| Crystal | Symmetry | System | Functional | Result |
|---|---|---|---|---|
| Hg4CdSe5 | I-4m2 | - | Boltzmann equation in r2SCAN | mean width of the phonons, as a share of their frequency, in r2SCAN at 300 K 9.8 % |
| Ti4InAlN2 | Pmma | - | Boltzmann equation in r2SCAN | mean width of the phonons, as a share of their frequency, in r2SCAN at 300 K 0.6 % |
| NaVO2(SeO4)·H2O | P21/c, #14 | - | Boltzmann equation in r2SCAN | mean width of the phonons, as a share of their frequency, in r2SCAN at 300 K 10.7 % |
| barium strontium oxide Ba5SrO6 | C2/m, #12 | - | Boltzmann equation in r2SCAN | mean width of the phonons, as a share of their frequency, in r2SCAN at 300 K 8.7 % |
| Ca2PbSiN4 | I-42m, #121 | - | Boltzmann equation in r2SCAN | mean width of the phonons, as a share of their frequency, in r2SCAN at 300 K 1.5 % |
| magnesium hafnium nitride MgHfN2 | I41/amd, #141 | - | Boltzmann equation in r2SCAN | mean width of the phonons, as a share of their frequency, in r2SCAN at 300 K 1.6 % |
| Y4In2N | I4/mmm | temperature: 300 | Boltzmann equation in r2SCAN | mean width of the phonons, as a share of their frequency, in r2SCAN at 300 K 3.4 %; share of the lattice thermal conductivity that is tunnelling between modes at 300 K by the Boltzmann equation in r2SCAN 3.38 % |
| silver scandium fluoride Ag6ScF12 | R-3, #148 | - | Boltzmann equation in r2SCAN | mean width of the phonons, as a share of their frequency, in r2SCAN at 300 K 20.9 % |
| SiNCl | Pca21, #29 | - | Boltzmann equation in r2SCAN+rVV10 | mean width of the phonons, as a share of their frequency, in r2SCAN at 300 K 0.8 % |
| calcium gadolinium selenide Ca4GdSe5 | I4/mmm, #139 | - | Boltzmann equation in r2SCAN | mean width of the phonons, as a share of their frequency, in r2SCAN at 300 K 0.8 % |
| Hg3SeS2 | Cc, #9 | - | Boltzmann equation in r2SCAN | mean width of the phonons, as a share of their frequency, in r2SCAN at 300 K 13.7 % |